First-principles data

With r2SCAN+rVV10, we obtain for a C atom (in C3H9Si; bonded to 3 H and Si; C-Si 1.89 Å; one of 2 alike) of reacted SiMe3Cl (split into C3H9Si (on Ta) and Cl (on Ta)) on clean, distorted cubic TaN(100) surface (coverage 0.65 per nm²) (remark: the thin slab distorts; the surface is metastable, as it has a lower form; other products may be lower) a shortest C–H bond length of 1.09 Å, a C-H bond length (max) of 1.10 Å and a height relative to the topmost heavy atom of the surface before adsorption of 3.0 Å.
Calculations on the gas-phase reaction CHCNH2 → CHCNH + H with ωB97M(2)//PBE0-D3(BJ) yield a reaction enthalpy at 298 K of 364.9 kJ mol⁻¹.
With rev-vdW-DF2, we obtain for the reaction cyclo[C(CH2CH3)(O)CHCHCHCHCH]* → PhEt* + O* on Mo(110) (PhEt: ethylbenzene) (remark: this method missed its lab check) a transition-state energy relative to the adsorbed reactant of 0.11 eV.
Calculations on single Y atom on freestanding monolayer 1H-MoSe2 with a V_Mo defect (at its deepest site) with r2SCAN+rVV10 (remark: the spin state depends on the k-mesh) yield a μ_Y (Hirshfeld) of 0.20 μ_B and a total spin magnetic moment of 3 μ_B.
With ωB97X-D3(BJ), we obtain for the reactant complex of the gas-phase abstraction Ru(cymene)(tmm) + H → Ru(cyclo[C(CH(CH3)2)CHCHC(CH2)CHCH])(tmm) + H2 (doublet; cymene: p-cymene, tmm: trimethylenemethane) a S − ΣS(free reactants) at 298 K, 1 bar of -60.2 J/(mol K), a q_Hirshfeld (first reactant fragment) of -0.01 e and a spin density summed over the first reactant's atoms of 0.02.
Calculations on an O atom (bonded to 2 In and 1 Zn; 3.43 Å from the defect) at interstitial H (charge +1; as a hydroxyl; nearest metals Zn at 2.5 Å, In at 2.6 Å, Ga at 2.6 Å, Zn at 2.6 Å and Zn at 2.8 Å) in low-density amorphous structure of InGaZnO4 at 4.75 grams per cubic centimetre with r²SCAN (remark: such values missed their lab check; a learned potential made the glass; includes a lasting rearrangement of the glass) yield a C_Q(¹⁷O) of 4.92 MHz and a quadrupolar asymmetry parameter ηQ of 0.32.
Calculations on a Zn atom (in C2H5Zn; bonded to C, and to 3 Ru of the surface) of the adsorbed product of the step ZnEt2 → ZnEt* + Et* on bare Ru(0001) (coverage 0.99 per nm²) with r2SCAN ΔSCF on r2SCAN+rVV10 geometries (remark: its lab check passed, but had no case like this; its calibration, in a metal, may not carry over; the product may have lower forms) yield an EB(Zn 2p3/2) (EF = 0, calibrated to one experimental line) of 1020.84 eV.
With PW6B95-D3(BJ)//ωB97X-D3(BJ), we obtain for the gas-phase ligand exchange Ti(N(CH3)2)4 + AlH(CH3)2 → TiH(N(CH3)2)3 + Al(N(CH3)2)(CH3)2 (remark: not checked against measurements) an enthalpy of reaction at 298 K of -1.6 kJ mol⁻¹.